{"formula": "RuNi3Pt2", "sg": "Amm2", "xc": "r²SCAN", "remark": "doubtful: a missing or small moment may come from starting with too little spin, or none", "mixing energy relative to RuNi5 and RuPt5 in the Amm2 structure [meV atom⁻¹]": -74.90}